Calculated properties

GGA-PBEsol predicts that Ga₅PSb₄ (space group R3m) has an average volume per atom of 26.8 Å^3/atom.

HISS predicts that InAl₃N₃P (space group Amm2) has an average volume per atom of 13.6 Å^3/atom.

r²SCAN-L predicts that Ba₂Sc₂Si₂O (space group I4/mmm) has an average volume per atom of 24.5 Å^3/atom.

MACE-MPA-0 (machine-learned potential) gives Ag2B2SeTe3 (space group C2) an average volume per atom of 23.4 Å^3/atom.

PET-OMat-S (machine-learned potential) predicts that Ru₄GeSi₃ (space group R3) (at 4 gigapascals) has an average volume per atom of 13.3 Å^3/atom.

r²SCAN gives La2InGa3Al4 (space group Amm2) (-1.6% uniaxial strain along [001]) an average volume per atom of 21.2 Å^3/atom.

PET-OMAD-S (machine-learned potential) predicts that Mg2SeS (space group P3m1) (3 + 3 superlattice) has an average volume per atom of 24.3 Å^3/atom.

r²SCAN predicts that La6P2Se3S (space group C2) has an average volume per atom of 27.8 Å^3/atom.